| formula | symmetry | theory | remark | electron effective mass m* [m_e] |
|---|---|---|---|---|
| SrTiP2O8 | P-3, #147 | vdW-DF3-opt1 | - | 3.86 |
| KTaN2 | I-42d | r²SCAN | doubtful | 0.61 |
| Ag2Bi2O2SSe | P4mm, #99 | HSE06+D3(BJ) | - | 0.24 |
| Tl2SnPbBr6 | R3, #146 | MS0 | - | 0.59 |
| Pb5SnS4Se2 | P-3m1, #164 | r2SCAN+rVV10 | doubtful | 0.14 |
| Hf2ZrSeS5 | Cm, #8 | PBEsol | - | 0.50 |
| Sr3LaY3O9 | R3 | r²SCAN | - | 0.45 |
| CsNaMg2P2 | P4mm | r²SCAN | - | 0.24 |
| Cd2Hg2ZnS5 | R3m, #160 | r2SCAN+D4 | - | 0.09 |
| Cs2ScAlTe4 | C2, #5 | LDA | doubtful | 1.37 |
| BaTeI | Immm, #71 | PBEsol+D3 | - | 0.41 |
| SrC2N2Se2 | C2/c, #15 | PBEsol | doubtful | 1.50 |
| CdGa4P4S | R3m, #160 | r²SCAN | doubtful | 0.16 |
| YAlN2 | C2/m, #12 | r²SCAN | - | 0.34 |
| SnPtS3Se | Cm, #8 | r2SCAN+D3(BJ) | - | 0.47 |
| NaAgTiF6 | P312, #149 | HSE06 | doubtful | 7.44 |